* α-cristobalite SiO2(101) slab bearing 4.9 single silanols (≡Si-OH) per square nanometer of surface, band of the bend of OH bonded to Hf and Si (one mode per cell) at the reacting site after the step O-HfCl3* + H → O-HfCl2* + HCl (earlier: HfCl4 binds at O-H and loses Cl as HCl), cell covering 1.6 square nanometres: rev-vdW-DF2 (remark: not checked against measurements; the product may have lower forms) infrared intensity (per cell, field normal to the surface) 97 km/mol
* otherwise H-covered Si(110), band of the Si-H stretch of SiH bonded to Ge and two Si (one mode per cell) at the reacting site after the step SiH3CH3(g) → SiH2CH3* + H* (at two bonded surface atoms (bare Ge and bare Ge)), 1.3 nm² cell: GGA-PBEsol (remark: not checked against measurements; the product may have lower forms; rough, from few k-points) infrared intensity (per cell, summed over both in-plane directions) 67 km/mol
* bare Ru(0001), band of the symmetric Ru-O stretch of O bonded to C and three Ru (mixed with the motion of the slab's own bonds; skeletal bend at Ru bonded to O and 9 Ru; one mode per cell) at the reacting site before the step OMe* → H2C=O* + H* (earlier: OMe is adsorbed alone), 1.0 nm² cell: rev-vdW-DF2 (remark: not checked against measurements) infrared intensity (per cell, field normal to the surface) 0.5 km/mol
* amorphous InGaZnO4 surface model (OH coverage = 6.9 nm⁻²), band of the bend of OH bonded to Ga and In (the highest in wavenumber of 3 such; one mode per cell) at the reacting site before the step O-H* + O-SiH2(NEt2)* → (O)2SiH2* + HNEt2 (earlier: SiH2(NEt2)2 binds at O-H and loses NEt2 as HNEt2), cell covering 1.2 square nanometres: rev-vdW-DF2 (remark: not checked against measurements; one small patch, and a learned potential made the glass) infrared intensity (per cell, field normal to the surface) 11 km/mol
* (0001) face of beta-Si3N4 carrying 6.0 NH2 sites and 6.0 NH sites per nm², band of the symmetric N-H stretch of hydrogen-bonded NH2 bonded to Ru and Si (one mode per cell) at the reacting site after the step Ru(chd)(CO)3 → Ru(chd)(CO)2* + CO (chd = 1,3-cyclohexadiene), cell covering 1.5 square nanometres: rev-vdW-DF2 (remark: not checked against measurements; the product may have lower forms) infrared intensity (per cell, field normal to the surface) 15 km/mol
* hydroxylated monoclinic HfO2(001), with 7.6 bridging OH per nm², band of the antisymmetric Hf-O stretch of O bonded to two Hf and Mo (mixed with the skeletal bend at Mo bonded to Cl and five O; skeletal bend at Hf bonded to seven O; one mode per cell) at the reacting site after the step O-H* + MoO2Cl2 → O-MoO2Cl* + HCl, 1.1 nm² cell: GGA-PBEsol (remark: not checked against measurements; the product may have lower forms; less sure, as it couples to atoms that were held; rough, from few k-points) infrared intensity (per cell, summed over both in-plane directions) 490 km/mol